Simulation summary

La5Ge6 (Cmmm), (101) surface; r2SCAN; work function Φ: 3.18 eV
Mn4Ta2O9 (P-3c1); r2SCAN+U; mean atomic volume: 11.7 Å^3/atom